DFT results

HSE06 (partly with r²SCAN force constants) + T-matrix and Boltzmann transport run on rhombohedral indium gallium zinc oxide (ZnInGaO4) (R3m, #160), iron-on-zinc substitution, ordered structure, charge state +2, 4 unpaired electrons, free-carrier scattering neglected, defect concentration 1 × 10²⁰ cm⁻³ (remark: the same calculation in r2SCAN missed its lab check on dopants that give free carriers; the defect's scattering is probably a little low; leaves out scattering by the defect's spin or reorientation; the real, disordered material conducts heat much less well) finished: in-plane (⊥ c) lattice thermal conductivity at 300 K = 22.6 W/(m K), c-axis lattice thermal conductivity κ_L at 300 K = 16.9 W/(m K)
harmonic transition-state theory on RPBE//rev-vdW-DF2 run on the reaction AlF2I* → AlFI* + F* on Al/Ir-terminated IrAl(110) (remark: a pose with a barely broken bond is lower) finished: log10 k_fwd (s⁻¹) at 200 °C = 2.7, log10 k_fwd (s⁻¹) at 300 °C = 4.4, log10 k_fwd (s⁻¹) at 400 °C = 5.7
harmonic transition-state theory on rev-vdW-DF2 run on surface step BHOC(CH3)(CHC(CH3)(O))* → BOC(CH3)(CHC(CH3)(O))* + H* on the Ru(0001) surface (remark: this method missed its lab check on barriers) finished: log10 k_fwd (s⁻¹) at 200 °C = 10.1, log10 k_fwd (s⁻¹) at 300 °C = 10.6, log10 k_fwd (s⁻¹) at 400 °C = 11.0, common logarithm of the rate constant of the back reaction in s⁻¹ per site, at 300 °C and unit coverages = 10.3
PBEsol ΔSCF on r²SCAN+rVV10 geometries run on bare m-ZrO2(-111) surface, Si atom (in Cl2HSi; bonded to H and 2 Cl, and to O of the surface) of reacted SiHCl3 (split into Cl2HSi (on O and Zr) and Cl (on Zr)), adsorbed at an areal density of 0.75/nm² (remark: not checked against measurements; other products may be lower) finished: Si 2p3/2 core-level shift relative to Si bonded to H and 3 Cl in gas-phase SiHCl3 = -1.39 eV